First-principles data

- O_i near the amorphous SiO$_2$/amorphous InGaZnO$_4$ interface, model 2, interface 2, 1.1 Å inside the a-InGaZnO$_4$, the +2 charge state binding to 2 In and 1 Zn, the -2 state to 2 In and 1 Zn: HISS (remark: one site in one model; shallow levels aren't counted; the defect moves or rebonds away from this site) stable charge state at the VBM of amorphous InGaZnO$_4$ 2 e, equilibrium defect charge in the n-type limit, E$_F$ = E$_C$ of amorphous InGaZnO$_4$ -2 e
- Si(001)-(2×1):H, reaction PH3(g) + H* → PH2* + H2(g) (exchange with a surface group; the two bonds swap partners) at a surface Ge atom next to Ge, A = 2.36 nm² per surface cell: RPBE//r2SCAN+rVV10 (remark: not checked against measurements) activation barrier from the adsorbed state 2.00 eV, transition-state energy relative to the separated reactants 2.21 eV, backward barrier from the adsorbed products 2.32 eV, maximum uphill energy along the full pathway through desorption, from any state to any later one 2.21 eV
- As in place of one Si atom 4.6 Å below the Si/Ti-terminated C54-TiSi2(131) surface, axes a < b < c: rev-vdW-DF2 Δz of As from the topmost clean-surface atoms (positive outward) -4.56 Å, off-site relaxation distance of arsenic 0.03 Å, shortest As–Ti distance 2.54 Å, shortest As–Si distance 2.62 Å, Bader charge on As -0.84 e, max. host atom displacement 0.12 Å
- amorphous In-Ga-Zn oxide (In:Ga:Zn = 3:1:2), Zn atom (bonded to 3 O; to 4 O without the defect; 2.43 Å from the defect) at an O vacancy holding one H (charge -1; as H on metal; the missing O was bonded to 1 In, 1 Ga and 2 Zn; nearest metals Zn at 1.9 Å, Ga at 1.9 Å, Zn at 2.4 Å, In at 3.2 Å and Ga at 3.4 Å): LAK on r2SCAN geometries (remark: such values missed their lab check; a learned potential made the glass; it may ionize in a larger cell; metals trap two of the electrons, and in HSE06 such forms are almost never as stable as charge +1) electric quadrupole interaction constant C_Q(⁶⁷Zn) 50.9 MHz
- amorphous InGaZnO4, O atom (bonded to 2 In, 1 Ga and 1 Zn; 3.96 Å from the defect) at interstitial H (charge -1; as H on metal; nearest metals In at 1.9 Å, In at 1.9 Å, Ga at 2.8 Å, Ga at 2.8 Å and Zn at 3.2 Å): HSE06 on r2SCAN geometries (remark: such values missed their lab check; a learned potential made the glass; usually not the lowest form at this charge; includes a lasting rearrangement of the glass) ¹⁷O quadrupolar coupling constant C_Q -3.59 MHz
- β-Si$_3$N$_4$ [P6$_3$/m], point defect Sc$_\text{Si}$, each chemical potential set to the energy per atom of the pure element: HSE (remark: a hybrid suits this metal reservoir poorly; not checked against measurements) formation energy for E$_F$ in the middle of the band gap -0.06 eV, lowest-formation-energy charge state at midgap -1 e, defect formation energy at the valence band maximum (q = 0) 2.24 eV, defect formation energy at the valence band maximum (q = -1) 2.82 eV, defect formation energy at the valence band maximum (q = -3) 14.27 eV
- SiOCH model surface of methylated a-SiO$_2$ (2.8 Si-CH$_3$/nm², 1.4 OH/nm²), reaction OH* + iPrOH → OiPr* + H2O (iPrOH = isopropanol), A = 1.45 nm² per cell: rev-vdW-DF2//r2SCAN+rVV10 (remark: not checked against measurements; one patch of a glass that a learned potential made; the slab may have a lower form) reaction energy to the adsorbed products, relative to the separated reactants -0.51 eV, energy of the separated products relative to the separated reactants -0.27 eV, by-product desorption energy 0.24 eV
- 4H-SiC [P6$_3$mc], point defect Cd$_\text{Si}$, hexagonal Si site, spin moment 1 μB in charge state -1 and 0 μB in charge state -2: HISS (remark: such values missed their lab check) relaxation energy in charge state -1, from the equilibrium geometry of charge state -2 0.37 eV, S$_{HR}$ in charge state -1, from the geometry of charge state -2 5.9, ħω_eff, charge state q = -1, along the -1/-2 configuration coordinate 54 meV, relaxation energy in charge state -2, from the equilibrium geometry of charge state -1 0.41 eV, S$_{HR}$ in charge state -2, from the geometry of charge state -1 6.1, ħω_eff, charge state q = -2, along the -1/-2 configuration coordinate 60 meV
- Mo(CH2CHCH2)Cp(CO)2 adsorbed on Mo(110): detailed balance with unit sticking on rev-vdW-DF2 (remark: this method missed its lab check on binding energies) log₁₀ of the desorption rate coefficient in s⁻¹ at 200 °C -35.8, log₁₀ of the desorption rate coefficient in s⁻¹ at 300 °C -26.0, log₁₀ of the desorption rate coefficient in s⁻¹ at 400 °C -19.1
- oxidative attack of HO$_2$⁻ on the Ge–H bond of the germanium model cluster Ge(GeH$_3$)F$_2$-H in water, 3 extra explicit H2O, [etchant] = 1 M, multistep oxidation pathway: LC-ωPBE-D3(BJ)/SMD//B3LYP-D4 (remark: this method missed its lab check; ωB97M-V's barriers for Ge and SiGe are far above those from measured etch rates) overall free-energy barrier ΔG‡ (25 °C, largest climb from the reactants or any earlier minimum, even an off-pathway one) 147.1 kJ/mol, log10(k$_{Eyring}$/s⁻¹) per bond at 25 °C with 1 mol/L etchant -13.0
- wurtzite ZnO(10$\bar{1}$0) (initially clean) at a coverage of 6.0 HF/nm², surface area of 1.34 nm² per cell: r2SCAN+rVV10 (remark: a rebuilt layer, which a real surface needn't reach; from a provisional projection) mean ICOHP in the starting surface of the oxygen–zinc back bonds that remain intact, surface O subsequently bonded to 1 added H -2.56 eV, back-bond strength as mean ICOHP after modification, intact O–Zn bonds of surface O bonded to 1 added H -1.76 eV
- CoSi2 [Fm-3m], Cu migration by the vacancy mechanism, on Si's site, paired with a vacancy of Si: r²SCAN (remark: a structure wasn't relaxed in its final electronic state) QTAIM (Bader) net atomic charge of Cu at the saddle point -0.04 e, m_Cu at the TS 0.0 Bohr magnetons, relaxation volume at the saddle point -2.5 Å^3, minimum Cu-Si distance at the transition state 2.40 Å, minimum Cu-Co distance at the transition state 2.44 Å
- gas-phase dissociative electron attachment e⁻ + SnH(OMe)2 → SnH(OMe) + OCH3⁻: r2SCAN-D4//ωB97X-D3(BJ) (remark: not checked against measurements) E$_{th}$ (thermochemical, 0 K) 0.39 eV
- m-HfO$_2$, point defect N$_\text{i}$, total spin moment of 0 μB in the +1 charge state and 1 μB in the 0 charge state, with a metastable structure in the +1 charge state: DD-r2SCAN (remark: a lower electronic state was found; the host also self-traps holes; such values missed their lab check) vertical transition energy for radiative hole capture, initial charge state 0 0.51 eV
- wurtzite GaN with Yb on 16.7% of the cation sites, stress-free, one quasi-random Ga40Yb8N48 cell: HSE (remark: not checked against measurements) static dielectric constant perpendicular to c at fixed strain 9.85, clamped static relative permittivity along the c axis 11.62
- gaseous TaF2⁻, triplet, anion of: tantalum difluoride: PBE0-D3(BJ)//ωB97X-D3(BJ) (remark: the singlet is spin-contaminated, so the true gap is probably about twice this; a ground state's spin is unsure) triplet-to-singlet electronic energy change 0.21 eV
- gaseous InCl3(PH3), name: trichloro(phosphine)indium: ωB97M-V//ωB97X-D3(BJ) (remark: DFT may falsely share the charge between the ion's pieces) cation relaxation energy, E(relaxed) − E(at neutral geometry), for a cation in loosely bound fragments -1.36 eV
- clean (110) surface of NiAl, surface Al atom (bonded to 6 Ni and 2 Al, and to 2 F and N of the adsorbate; 0.4 Å above the adsorbate-free surface's top heavy atom) beside reacted NF3 (split into N (on Al and Ni) and 3 × F (on Al)), surface concentration Γ = 1.08 nm⁻²: RPBE ΔSCF on r2SCAN+rVV10 geometries (remark: its lab check passed, but had no case like this; other products may be lower) Al 2p3/2 relative binding energy (substrate line set to zero) 1.55 eV
- IrSb [P63/mmc], r2SCAN structure: HSE (remark: the lattice has imaginary phonons at 295 K in one or more functionals) ballistic conductance per unit area across the (0001) plane 0.755 ×10¹⁵ S/m², ballistic conductance per unit area across the (10$\bar{1}$0) plane 0.767 ×10¹⁵ S/m², ballistic conductance per unit area across the (11$\bar{2}$0) plane 0.743 ×10¹⁵ S/m², ballistic conductance per unit area across the (10$\bar{1}$1) plane 0.735 ×10¹⁵ S/m²
- the gas-phase dissociative ionization e⁻ + AlCl2(NC4H8) → AlCl(NC4H8) + Cl⁺ + 2 e⁻, ligand: pyrrolidino: B2GP-PLYP-D3(BJ)//ωB97X-D3(BJ) (remark: not checked against measurements) E$_{th}$ (thermochemical, 0 K) 17.94 eV
- Ir(111), with a quarter layer of O in fcc hollows (2×2), band of the symmetric Ir-O stretch of O bonded to three Ir (4 modes per cell), 1.0 nm² cell: r2SCAN+rVV10 d$_{avg}$ of the bonds involved in the stretching mode 2.036 Å, bond-parallel Cartesian force constant k$_∥$ between the two bonded atoms 9.2 eV/Å²
- the aqueous conversion of [GeCl(H2O)2]⁺ (trigonal pyramidal, singlet) to [GeCl(H2O)3]⁺ (seesaw, singlet), balanced by liquid water: PBE0-D3(BJ)/SMD//B3LYP-D4 with no outer waters (remark: not checked against measurements) standard Gibbs free energy change at 25 °C 4.4 kJ/mol
- the gas-phase silylation AlH(CH3)2 + SiHCl3 → Al(SiCl3)(CH3)2 + H2: transition-state theory with Eckart tunneling on ωB97M-V//ωB97X-D3(BJ) (remark: not checked against measurements) decadic logarithm of the fraction of reactive collisions in the infinite-pressure limit at 100 °C -19.0, decadic logarithm of the fraction of reactive collisions in the infinite-pressure limit at 200 °C -16.2, decadic logarithm of the fraction of reactive collisions in the infinite-pressure limit at 300 °C -14.4, decadic logarithm of the fraction of reactive collisions in the infinite-pressure limit at 400 °C -13.0
- gaseous ScBr3, at 10 Pa with 100 Pa N$_2$ as the bath gas: ωB97M(2)//PBE0-D3(BJ) (remark: not checked against measurements) log10 of the equilibrium share of formula units existing as monomer at 100 °C -7.6, log10 of the equilibrium share of formula units existing as monomer at 200 °C -4.6, log10 of the equilibrium share of formula units existing as monomer at 300 °C -2.6, log10 of the equilibrium share of formula units existing as monomer at 400 °C -1.2
- hexagonal GaN, point defect Hg$_\text{Ga}$, q = -1: HSE06 (partly with r2SCAN force constants) + T-matrix (remark: not checked against measurements; the defect's scattering is probably a little low; a weak resonance can come from the cell's size; from a small supercell, whose images affect the defect strongly) resonant frequency of phonon–defect scattering 2.1 THz
- bare Ru(0001) surface, reaction C5H14NSi* + H2 → SiMe3(NMe2) + H* at a full inhibitor layer of (dimethylamino)trimethylsilane (bound by SiMe3(NMe2) → SiC5H14N* + ½ H2; 1.9 per nm²), 1.57 nm² supercell, gas pressure 10 Pa: transition-state theory on rev-vdW-DF2//r2SCAN+rVV10 (remark: r2SCAN+rVV10 missed its lab check on layers' densities and losses) Arrhenius-form activation energy for release of the gaseous product from the surface at 250 °C 0.88 eV, common logarithm of k$_{des}$ in s⁻¹ for the volatile product at 250 °C 10.1
- Si2ON2 [Cmc21], Pt on Si's site: G0W0@r2SCAN + r2SCAN relaxation energies (remark: spin-orbit coupling matters here, and is left out; less sure for a partly filled d or f shell; a charge may not be stable; the carriers may be the host's own; the host's gap may be too narrow; not converged with the cell's size; not checked against measurements) (+/2+) charge transition level above the VBM 0.38 eV
- gaseous Al(acac)2, name: bis(acetylacetonato)aluminium: ωB97M-V//ωB97X-D3(BJ) (remark: not checked against measurements; a ground state's spin is unsure; spin-contaminated) AEA 1.10 eV, first VDE of the corresponding monoanion 1.39 eV
- cleavage of the Si–O bond by aqueous OH⁻ in the SiF$_3$-OSi(OH)F$_2$ cluster model of SiO$_2$, 3 additional explicit water molecules, 1 M etchant, associative mechanism: ωB97M-V/C-PCM//B3LYP-D4 (remark: this method missed its lab check; no saddle was found, so a constrained structure stands in for it) Gibbs free energy of the first transition state (Si-O bond formation) relative to the separated reactants at 25 °C -42.8 kJ/mol
- amorphous In-Zn mixed oxide with a molar In-to-Zn ratio of 1:3, In atom (bonded to 5 O at 2.09 to 2.16 Å), quenched structure 2, no defects: r2SCAN with semicore states (remark: such values missed their lab check, which had only other elements; a learned potential made the glass) ¹¹⁵In quadrupolar coupling constant C_Q 154 MHz
- polar orthorhombic (Pca21) ZrO$_2$ with Ga on 12.5% of the cation sites and compensating vacancies on 3.12% of the O sites, (001) growth plane, 0% biaxial strain, disorder represented by a single quasi-random Zr$_{28}$Ga$_4$O$_{62}$ supercell: GGA-PBEsol (remark: not checked against measurements; the polar phase is strongly distorted) mean high-frequency relative permittivity 5.31
- ZnTe [F$\bar{4}$3m], point defect Y$_\text{Zn}$, under the most favourable growth conditions for the dopant, Δμ_Y = -2.62 eV and Δμ_Zn = 0 eV relative to the elemental phases: r2SCAN+rVV10 with HSE06 band edges (remark: not checked against measurements) defect formation energy at the valence band maximum (q = +1) 0.56 eV, defect formation energy at the valence band maximum (q = -1) 4.67 eV, defect formation energy at the valence band maximum (q = -2) 7.36 eV, defect formation energy at the valence band maximum (q = -3) 9.92 eV, formation energy for E$_F$ in the middle of the band gap 1.72 eV